Computed values

lithium azide (LiN3) (C2/m) by PBEsol -> volumetric mass density 1.911 g cm⁻³, avg. NN distance rNN 1.431 Å, mean separation ⟨d⟩ between lithium and its 6 closest neighbors 2.230 Å [measured: density 1.83 g/cm³ (298 K)]
BaTiN2 (P4/nmm) by r2SCAN -> volumetric mass density 5.546 g cm⁻³, avg. NN distance rNN 2.136 Å, lattice parameter a 3.985 Å, lattice constant c 8.039 Å, ⟨dNN⟩ (Ti site, 5-fold coordination) 2.036 Å
V2Co (Fmmm) by r2SCAN -> volumetric mass density 7.393 g cm⁻³, avg. NN distance rNN 2.409 Å, lattice parameter a 3.154 Å, lattice parameter b 3.999 Å, lattice constant c 11.46 Å, ⟨dNN⟩ (Co site, 12-fold coordination) 2.553 Å
La4Sn3PbO4 (I4mm) by r2SCAN -> volumetric mass density 6.916 g cm⁻³, avg. NN distance rNN 2.634 Å, lattice parameter a 5.813 Å, lattice constant c 16.81 Å, mean separation ⟨d⟩ between tin and its 4 closest neighbors 3.152 Å, mean separation ⟨d⟩ between lead and its 4 closest neighbors 3.163 Å
KRb2YI6 (R-3) by HSE06 -> volumetric mass density 3.507 g cm⁻³, avg. NN distance rNN 3.217 Å, lattice parameter a 9.050 Å, lattice constant c 21.23 Å, mean separation ⟨d⟩ between rubidium and its 6 closest neighbors 3.778 Å, mean separation ⟨d⟩ between potassium and its 6 closest neighbors 3.529 Å
Co2PbGe2 (P-3m1) by r2SCAN -> volumetric mass density 9.707 g cm⁻³, avg. NN distance rNN 2.372 Å, lattice parameter a 4.482 Å, lattice constant c 4.626 Å, ⟨dNN⟩ (Pb site, 6-fold coordination) 2.667 Å
Pb2CGe (I-42d) by r2SCAN -> volumetric mass density 8.425 g cm⁻³, avg. NN distance rNN 2.438 Å, lattice parameter a 5.884 Å, lattice constant c 11.37 Å, ⟨dNN⟩ (Pb site, 2-fold coordination) 2.344 Å
ScInSb2Se6 (Pm) by r2SCAN+D3(BJ) -> volumetric mass density 5.525 g cm⁻³, avg. NN distance rNN 2.702 Å, lattice parameter a 6.956 Å, lattice parameter b 3.930 Å, lattice constant c 9.644 Å, angle β between the conventional lattice vectors a and c 90.56 °
magnesium dioxide (MgO2) (Cmcm) by HSE06 -> volumetric mass density 3.051 g cm⁻³, avg. NN distance rNN 1.693 Å, lattice parameter a 4.071 Å, lattice parameter b 7.256 Å, lattice constant c 4.150 Å, ⟨dNN⟩ (Mg site, 8-fold coordination) 2.157 Å [measured: MgO2 (Pa-3): density 3.3 g/cm³]
MgYIr2Ge2 (P-3m1) by r2SCAN -> volumetric mass density 10.15 g cm⁻³, avg. NN distance rNN 2.638 Å, lattice parameter a 4.278 Å, lattice constant c 6.635 Å, ⟨dNN⟩ (Ge site, 10-fold coordination) 2.801 Å
manganese aluminum (MnAl) (Pm-3m), -1.6% biaxial strain in the (110) plane by r2SCAN -> volumetric mass density 4.996 g cm⁻³, avg. NN distance rNN 2.588 Å, minimum first-shell coordination distance d_min of Al 2.588 Å, distance from aluminum to the furthest atom in its first coordination sphere 2.623 Å, strain perpendicular to the (110) plane 0.428 % [measured: unstrained MnAl (τ (L1_0), P4/mmm): density 5.2 g/cm³]
TaWAs2 (Imm2) by r2SCAN -> volumetric mass density 12.74 g cm⁻³, avg. NN distance rNN 2.580 Å, lattice parameter a 3.388 Å, lattice parameter b 3.432 Å, lattice constant c 11.53 Å, ⟨dNN⟩ (W site, 6-fold coordination) 2.575 Å
K4Pd2Te3Se (Cm) by r2SCAN -> volumetric mass density 4.396 g cm⁻³, avg. NN distance rNN 2.943 Å, lattice parameter a 8.776 Å, lattice parameter b 10.15 Å, lattice constant c 7.912 Å, angle β between the conventional lattice vectors a and c 117.0 °
CdO (Fm-3m), -1.6% uniaxial strain along [001] by r2SCAN -> volumetric mass density 8.223 g cm⁻³, avg. NN distance rNN 2.315 Å, minimum first-shell coordination distance d_min of Cd 2.315 Å, distance from cadmium to the furthest atom in its first coordination sphere 2.366 Å, mean transverse strain ε_trans 0.573 % [measured: unstrained CdO (Fm-3m): density 8.15 g/cm³ (293 K, crystalline)]
CuBO2 (I-42d) by PBEsol -> volumetric mass density 5.534 g cm⁻³, avg. NN distance rNN 1.644 Å, lattice parameter a 4.303 Å, lattice constant c 6.894 Å, ⟨dNN⟩ (O site, 2-fold coordination) 1.494 Å
MgLa4Ga (P4/mmm) by r2SCAN -> volumetric mass density 5.717 g cm⁻³, avg. NN distance rNN 3.324 Å, lattice parameter a 3.980 Å, lattice constant c 11.91 Å, ⟨dNN⟩ (Ga site, 8-fold coordination) 3.244 Å
Rh2B (Pnnm) by r2SCAN -> volumetric mass density 10.05 g cm⁻³, avg. NN distance rNN 2.099 Å, lattice constant c 3.173 Å, ⟨dNN⟩ (Rh site, 3-fold coordination) 2.108 Å
Cd2Mg2SeTe3 (P3m1) by r2SCAN -> volumetric mass density 4.673 g cm⁻³, avg. NN distance rNN 2.747 Å, lattice parameter a 4.520 Å, lattice constant c 14.77 Å, ⟨dNN⟩ (Mg site, 4-fold coordination) 2.748 Å
WTaMo4 (Cmmm) by r2SCAN -> volumetric mass density 12.95 g cm⁻³, avg. NN distance rNN 2.738 Å, lattice parameter a 4.487 Å, lattice parameter b 9.531 Å, lattice constant c 4.490 Å, ⟨dNN⟩ (W site, 8-fold coordination) 2.760 Å
Cs2TaOBr4Cl (I4mm) by r2SCAN -> volumetric mass density 4.449 g cm⁻³, avg. NN distance rNN 2.650 Å, lattice parameter a 7.421 Å, lattice constant c 11.09 Å, average distance between each Cl atom and its closest neighbour 2.626 Å, average distance between each Br atom and its closest neighbour 2.576 Å
HfAu (P4/nmm) by PBEsol -> volumetric mass density 16.64 g cm⁻³, avg. NN distance rNN 2.822 Å, lattice parameter a 3.461 Å, lattice constant c 6.258 Å, ⟨dNN⟩ (Au site, 14-fold coordination) 3.077 Å [measured: a = 3.46 Å (TiCu type (B11))]
MgPb2ZnSe4 (P-42m) by r2SCAN -> volumetric mass density 5.428 g cm⁻³, avg. NN distance rNN 2.620 Å, lattice parameter a 6.138 Å, lattice constant c 6.657 Å, ⟨dNN⟩ (Pb site, 4-fold coordination) 2.947 Å
BaNiGe (P4/nmm) by r2SCAN -> volumetric mass density 5.282 g cm⁻³, avg. NN distance rNN 2.691 Å, lattice parameter a 4.132 Å, lattice constant c 9.895 Å, ⟨dNN⟩ (Ba site, 10-fold coordination) 3.543 Å
PbHg2ZnTeS3 (Pmm2) by r2SCAN -> volumetric mass density 6.507 g cm⁻³, avg. NN distance rNN 2.521 Å, lattice parameter a 4.276 Å, lattice parameter b 8.917 Å, lattice constant c 6.007 Å, mean separation ⟨d⟩ between tellurium and its 4 closest neighbors 2.722 Å